We ran DFT-r2SCAN on tetragonal Cu13Cd2Sn3 in I-4m2, no. 119 and found that its formation energy per atom is 0.04 eV/atom.
We ran DFT-PBEsol on orthorhombic Mo3N4 in Pnnm, no. 58 and found that its formation energy per atom is -0.59 eV/atom.
We ran DFT-r2SCAN on Hf2O in P42/mnm and found that its formation energy per atom is -1.79 eV/atom.
When monoclinic PbSn2GeTe4 in Cm, no. 8 is calculated with r2SCAN+rVV10, the formation energy per atom is -0.26 eV/atom.
When Fe5AlSi4 in P4/mmm is calculated with DFT-r2SCAN, the formation energy per atom is -0.28 eV/atom.
We ran DFT-r2SCAN on LiNO3 in R-3c and found that its formation energy per atom is -1.03 eV/atom. As measured, LiNO3 (R-3c) has a formation enthalpy of -482.3 kJ/mol (trigonal, 298 K).
We ran DFT-r2SCAN on KNaTaWO6 in P4bm and found that its formation energy per atom is -2.60 eV/atom.
When tetragonal Ni4Si in I4/m, no. 87 is calculated with DFT-r2SCAN, the formation energy per atom is -0.29 eV/atom.
We ran DFT-r2SCAN on tetragonal Hf3Nb5Cu3 in I4mm, no. 107 and found that its formation energy per atom is -0.06 eV/atom.
We ran DFT-r2SCAN on hexagonal SnAs in P63/mmc, no. 194 and found that its formation energy per atom is 0.00 eV/atom.
When CaMn(CO3)2 in P-3 is calculated with r2SCAN+U, the formation energy per atom is -2.09 eV/atom.
We ran r2SCAN+rVV10 on Ba2FeSbS5 in Pnma and found that its formation energy per atom is -1.43 eV/atom.
When cubic KSrHfWO6 in F-43m, no. 216 is calculated with r2SCAN+rVV10, the formation energy per atom is -3.01 eV/atom.
We ran DFT-r2SCAN on cubic CdZn3S4 in P-43m, no. 215 and found that its formation energy per atom is -0.92 eV/atom.
When monoclinic ScGa7N8 in Cm, no. 8 is calculated with r2SCANh, the formation energy per atom is -0.79 eV/atom.